Simulation summary

Crystal  Case  Theory  Remark  Result
Pd(111) surface carrying 30.5 adsorbed fluorine atoms per nm², with no termination before adsorption  reaction 1/2 F2(g) → F(surface), 0.79 nm² slab cell  rev-vdW-DF2//r2SCAN+rVV10  r2SCAN+rVV10 missed its lab check; a rebuilt layer, which a real surface needn't reach; its electronic state is in doubt; r2SCAN+rVV10's magnetism here may be an artefact  mean reaction energy between zero coverage and this coverage -1.83 eV; interval-averaged reaction energy (coverage from 22.9/nm² to the current coverage) -1.72 eV
initially bare CoSi2(111), ending in a Si-Co-Si trilayer, after adsorbing 12.8 Br per nm²  reaction 1/2 Br2(g) → Br(surface), 1.10 nm² cell  r2SCAN+rVV10  not checked against measurements; a rebuilt layer, which a real surface needn't reach  mean reaction energy between zero coverage and this coverage -1.49 eV; interval-averaged reaction energy (coverage from 8.2/nm² to the current coverage) -0.63 eV
rearranged form of fluorinated α-Al2O3(1-102), with terminal F and bridging F, after replacing 3.3 O per nm² by 2 F each  reaction O(surface) + 2 HF(g) → 2 F(surface) + H2O(g), 1.22 nm² slab cell  (RPA+rSE)@PBEsol//r2SCAN+rVV10  not checked against measurements; a rebuilt layer, which a real surface needn't reach  mean reaction energy between zero coverage and this coverage -1.76 eV
8.8 O per nm² adsorbed on fully H-capped Ge(110) (one H on every topmost Ge)  reaction 1/2 O2(g) → O(surface), 1.36 nm² slab cell  HSE06//r2SCAN+rVV10  r2SCAN+rVV10 missed its lab check on metals  mean reaction energy between zero coverage and this coverage -2.63 eV; interval-averaged reaction energy (coverage from 4.4/nm² to the current coverage) -2.61 eV
reconstruction of the clean β-phase Si3N4 (0001) face, after HF adsorption (4.7 molecules nm⁻²)  reaction HF(g) → HF(surface, split or whole), 1.50 nm² slab cell  RPA@PBEsol//r2SCAN+rVV10  not checked against measurements; a rebuilt layer, which a real surface needn't reach; its edge-sharing tetrahedra may be unusually reactive  mean reaction energy between zero coverage and this coverage -3.94 eV
bare 2×2-reconstructed Si(111) containing adatoms and rest atoms, following fluorine adsorption to 19.5 × 10¹⁴ cm⁻²  reaction 1/2 F2(g) → F(surface), 1.53 nm² slab cell  r2SCAN+rVV10  this method missed its lab check on metals; a rebuilt layer, which a real surface needn't reach  mean reaction energy between zero coverage and this coverage -4.41 eV; interval-averaged reaction energy (coverage from 15.6/nm² to the current coverage) -4.23 eV
initially bare Rh(100), after adsorbing 7.0 Br per nm²  reaction HBr(g) → Br(surface) + 1/2 H2(g), 1.15 nm² cell  rev-vdW-DF2//r2SCAN+rVV10  r2SCAN+rVV10 missed its lab check; its electronic state is in doubt; r2SCAN+rVV10's magnetism here may be an artefact  mean reaction energy between zero coverage and this coverage -1.63 eV
W(110) surface carrying 1.2 adsorbed bromine atoms per nm², with no termination before adsorption  reaction Br(g) → Br(surface), 0.85 nm² slab cell  RPBE//r2SCAN+rVV10  r2SCAN+rVV10 missed its lab check  mean reaction energy between zero coverage and this coverage -3.27 eV